reaction Pt(CH3)3(Cp)* → Pt(CH2)(CH3)2(Cp)* + H* on Si-terminated PtSi(011) (axes b < a < c) precovered with 3.8 N(CH3)2 per nm², 1.58 nm² surface supercell
functional: rev-vdW-DF2
remark: this method missed its lab check on clean surfaces' barriers
energy barrier for the surface reaction from the adsorbed initial state: 1.67 eV
ETS − E(gas-phase reactant): 1.16 eV

polar Pca2₁ phase of HfO₂ with 6.25 cat.% Ca and compensating vacancies on 3.12% of O sites, (001) film, in-plane biaxial strain +2%, a single quasi-random Hf₃₀Ca₂O₆₂ configuration, best (lowest) unconstrained path found for reversing P in 32 f.u.
functional: HSE06 on r2SCAN+rVV10 geometries
calculated band gap Eg (at the transition state): 5.14 eV

Al3Hf (I4/mmm), free-standing 0.44 nm diameter [001] nanowire, D022 structure, 8 atoms per repeat, as Al6Hf2, 300 K, current along the wire
functional: r²SCAN
remark: not checked against measurements; partly reconstructed from the ideal cut; magnetic here, unlike the bulk, perhaps spuriously
ballistic conductance Gb with EF shifted by -0.2 eV: 1.68 G₀
ballistic conductance Gb with EF shifted by -0.1 eV: 1.38 G₀
ballistic conductance Gb with EF shifted by +0.1 eV: 1.00 G₀
ballistic conductance Gb with EF shifted by +0.2 eV: 0.988 G₀

tetragonal Ru₂Al₃ (I4/mmm), Br at a vacancy trap on the Al sublattice, lowest-energy Al site, Br coordinated by 5 Ru and 5 Al
functional: r²SCAN
remark: not checked against measurements; the small cell strains the interstitial, raising its energy
interstitial Br–vacancy binding energy without zero-point correction (positive = attractive): 6.04 eV
interstitial Br–vacancy binding energy including zero-point energy (positive = attractive): 6.05 eV

one oxygen atom on suspended monolayer 1H-WSe₂ with a single top-side selenium vacancy, relaxed site after arrival from above
functional: r2SCAN+rVV10
calculated electronic bandgap at the Gamma point (periodic sheet, 80 atoms): 1.65 eV

bare monoclinic HfO2(-111), band of the rock of CH3 bonded to Si (mixed with the antisymmetric Si-C stretch of CH3 bonded to Si; the 3rd highest in wavenumber of 3 such; 3 modes per cell) at the reacting site after the step SiMe3Cl → SiMe3* + Cl*, 1.3 nm² cell
functional: r2SCAN+rVV10
remark: such values missed their lab check in r2SCAN+rVV10; the product may have lower forms
intensity-weighted average harmonic wavenumber: 685 1/cm
ω_harm (D in place of H): 546 1/cm

bare Ir(111), Cl atom (bonded to Si, and to Ir of the surface) of intact adsorbed SiMe2Cl2, coverage 0.98 per nm²
functional: r2SCAN ΔSCF on r2SCAN+rVV10 geometries
remark: its lab check passed, but had no case like this; at best metastable, as a reacted form is lower
Cl 2p3/2 binding energy (referenced to the Fermi level, calibrated to one measured line): 199.32 eV

H-terminated C(001)-2×1 diamond, reaction SiH3(g) + H* → SiH4(g) (abstraction by a radical) at a surface C atom, surface cell area 1.01 nm²
functional: ωB97M-V//r2SCAN+rVV10
remark: not checked against measurements
adsorption energy before reaction, E(adsorbed) − E(separated): -0.19 eV
energy change on going from the separated reactants to the separated products: 0.64 eV
pre-desorption reaction energy, from separated reactants to adsorbed products: 0.36 eV
desorption energy E_des (gaseous product): 0.29 eV

uncovered Cu(110) surface, reaction N2H4 → NH2* + NH2* (dissociative adsorption), surface cell area 1.08 nm²
functional: transition-state theory on RPBE//r2SCAN+rVV10
remark: r2SCAN+rVV10 missed its lab check on barriers; a structure isn't fully relaxed
log10 of the rate constant in s⁻¹ from the adsorbed state at 100 °C: 4.7
log10 of the rate constant in s⁻¹ from the adsorbed state at 200 °C: 6.6
log10 of the rate constant in s⁻¹ from the adsorbed state at 300 °C: 7.9
log10 of the rate constant in s⁻¹ from the adsorbed state at 400 °C: 8.8

interstitial O near the interface of Al2O3 on cation-terminated In0.5Ga0.5As(001), 0.8 Å into the In0.5Ga0.5As from interface 2, the lower cation-terminated (001) face of In0.5Ga0.5As against Al2O3, bonded to 1 As + 1 In at charge 0, bonded to 1 Ga + 2 In at charge -2
functional: HSE
remark: one site in one model; this method missed its lab check
isotropic part of the 75As hyperfine tensor at the atom with the largest spin, charge state -1: 1.2 MHz

hexagonal La2O3 (P-3m1), Ge on La's site next to interstitial O, charge -1, C1 but nearly Cs symmetry, local vibrational mode: the 3rd highest of 5, mostly of atoms other than the defect's O
functional: RPBE at r2SCAN's lattice
remark: its lab check passed, but had no case like this; the structure may be metastable in r2SCAN; the structure changed as it relaxed
harmonic vibrational frequency: 621 1/cm

gaseous Pt(CO)2(thf), name: dicarbonyl(tetrahydrofuran)platinum
functional: B2GP-PLYP-D3(BJ)//ωB97X-D3(BJ)
remark: not checked against measurements
IE_v: 8.75 eV
ionization energy (adiabatic): 7.53 eV
E(neutral) − E(anion) with both at the neutral equilibrium geometry: 0.24 eV
EA (adiabatic, anion made up of loosely associated fragments): 0.87 eV
VDE of the anionic complex of weakly interacting fragments: 1.17 eV

H–Si(100)(2×1) with one Si–H bond per dimer atom, band of the Si-H stretch of SiH bonded to three Si (4 modes per cell) at the reacting site after the step Si-H* + MoOCl4 → Si-MoOCl3* + HCl, 1.2 nm² supercell
functional: r2SCAN+rVV10
remark: the product may have lower forms
ν̃_harm of the band's lowest-wavenumber component: 2180 1/cm
highest harmonic frequency in the band: 2195 1/cm

Zn diffusing along the (101̄3)[12̄10] STGB of hcp Ru
functional: GGA-PBEsol
remark: the same calculation in r2SCAN missed its lab check
relative energy of substitutional Zn, referenced to the most stable Zn state there: 0.00 eV
excess energy of the Zn_Ru–V_Ru defect complex over the most favorable Zn state there: 1.97 eV

wurtzite gallium mononitride, Mn-Sc pair (Mn_{Ga}–Sc_{Ga}), charge -1, spin 5/2, about Cs symmetry, nucleus: Ga with 4 N at 1.90 to 1.96 Å, 3.19 Å from the atom with the most spin, mean of 2 alike
functional: r2SCAN on HSE06 geometries
⁶⁹Ga quadrupole coupling constant: -12.4 MHz
Voronoi atomic spin population ρ: 0.011 electrons

Si–Br bond-breaking reaction of Si(SiH₃)₃–Br, a cluster model for Si following halogen-based etching, with HF₂⁻(aq), plus 6 explicit H2O, etchant conc. 1 M, proceeding associatively
functional: LC-ωPBE-D3(BJ)/SMD//B3LYP-D4
remark: this method missed its lab check
free energy of the pre-reaction complex with respect to the isolated reactants at 25 °C: 25.4 kJ mol⁻¹
relative Gibbs energy of TS1 (Si-F formation, 25 °C, separated reactants taken as zero): 29.0 kJ mol⁻¹
Gibbs free energy of the intermediate (adduct) relative to the separated reactants at 25 °C: -7.1 kJ mol⁻¹
relative free energy of the product complex (PC) at 25 °C, with the sum of the isolated reactants set to zero: -17.5 kJ mol⁻¹

orthorhombic molybdenum hemicarbide (Pbcn), vacancy-mediated Rh diffusion, substituting for Mo, with an Mo vacancy partner, cell setting a < c < b
functional: r²SCAN
remark: this method missed its lab check
Q at fixed vacancy concentration: 2.33 eV

HF-mediated Si–N bond scission in the SiCN model cluster Si(OH)₃-N(CH₃)SiH₃ in water, plus 3 explicit H2O, etchant conc. 1 M, proceeding associatively
functional: PBE0-D3(BJ)/SMD//B3LYP-D4
remark: this method missed its lab check
free energy of the pre-reaction complex with respect to the isolated reactants at 25 °C: 18.9 kJ mol⁻¹
relative Gibbs energy of TS1 (Si-F formation, 25 °C, separated reactants taken as zero): 42.2 kJ mol⁻¹
Gibbs free energy of the intermediate (adduct) relative to the separated reactants at 25 °C: -12.0 kJ mol⁻¹
free energy of the second transition state (Si–N bond breaking) relative to the isolated reactants at 25 °C: -2.4 kJ mol⁻¹
relative free energy of the product complex (PC) at 25 °C, with the sum of the isolated reactants set to zero: -41.6 kJ mol⁻¹

parallel-aligned WS₂ bilayer undergoing in-plane interlayer translation from AbA BcB to AbA CaC registry, at 0.5 GPa vertical pressure, sites listed from the bottom up, capitals for anions
functional: rev-vdW-DF2
remark: not checked against measurements; this method probably binds layers somewhat too strongly
interlayer sliding barrier: 18.36 meV per unit cell
sliding energy barrier per unit area: 2.109 meV Å⁻²

corundum (aluminum(III) oxide), substitutional Mn impurity at the Al site (Mn_{Al}), charge 0, spin 2, about C1 symmetry, nucleus: Al with 6 O at 1.85 to 1.97 Å, 2.81 Å from the atom with the most spin
functional: PBEsol on HSE06 geometries
remark: the sign means little, as η is near 1
²⁷Al quadrupolar coupling constant: 1.69 MHz

a-In–Ga–Zn–O with cation ratio In:Ga:Zn = 1:1:2, H atom (of a hydroxyl; nearest O at 0.996 and 1.65 Å; its O has Ga at 1.85 Å (which has 4 O), Zn at 1.97 Å (4 O)) at interstitial H (charge -1; as a hydroxyl; nearest metals Ga at 2.3 Å, Zn at 2.5 Å, Ga at 2.5 Å, Ga at 2.8 Å and Zn at 3.0 Å)
functional: r²SCAN
remark: such values missed their lab check, which had only other elements; a learned potential made the glass; metals trap two of the electrons, and in HSE06 such forms are almost never as stable as charge +1; includes a lasting rearrangement of the glass
²H quadrupole coupling constant C_Q: 0.199 MHz
asymmetry ηQ of the quadrupole coupling tensor: 0.11

amorphous indium zinc oxide with an atomic In:Zn ratio of 5:1, In atom (bonded to 7 O at 2.10 to 2.53 Å), non-defective cell, melt-quench realization 6
functional: LAK on r2SCAN geometries
remark: such values missed their lab check, which had only other elements; a learned potential made the glass
QCC C_Q for In-115: -272 MHz

adsorbed H₂ on Si-terminated NiSi₂(111) carrying 9.5 pre-adsorbed Cl per nm², 1.15 nm² surface supercell
functional: rev-vdW-DF2
remark: the surface itself rearranges
length of the H–H bond in the adsorbed state: 0.75 Å

hydroxylated (1̄11) surface of monoclinic ZrO₂ with 4.5 bridging OH groups per nm², surface Zr atom (bonded to 7 O; 1.6 Å below the adsorbate-free surface's top heavy atom) beside intact adsorbed acetone, surface coverage 0.75 nm⁻²
functional: r2SCAN on r2SCAN+rVV10 geometries
remark: a bond of the surface opens
Bader effective charge of zirconium in the ground state: 2.65 e
Bader charge on Zr in the core-hole state, including the charge of the hole: 2.71 e